Computed values

* Ga2AlP2Sb (space group I-4m2), (100) surface, 8.1 Å slab: DFT (PBEsol) theoretical band gap 0.62 eV
* SrAlSnH (space group P3m1): r2SCAN meta-GGA volume 22.4 Å³ per atom
* WMo2S6, sheet: HSE06@PBE theoretical widest gap near the Fermi level 2.342 eV, theoretical gap between filled and empty levels 2.342 eV
* Cd5BeS3Se3 (space group P3m1), Cl on the S site (site 1 of 3), 1 in every 12 substituted: r²SCAN+D3(BJ) theoretical widest gap near the Fermi level 0.925 eV, theoretical gap between filled and empty levels 0.000 eV
* rock salt lead selenide, (001) surface, 15.4 Å slab: SCAN surface energy 0.26 J/m²
* LiAgBa2F6 (space group Fm-3m): PW91 volume 15.5 Å³ per atom
* MgFeB4 (space group P6/mmm), (11-20) surface, 9.0 Å slab: DFT (PBE) net magnetic moment 0.24 μB per atom
* HfTiGe2Si2 (space group C2): DFT (PBE) lattice constant a 5.052 Å, lattice constant b 8.654 Å, lattice constant c 5.112 Å, density 7.303 g/cm³, mean distance to the nearest neighbour 2.646 Å, β of the conventional cell 119.5 °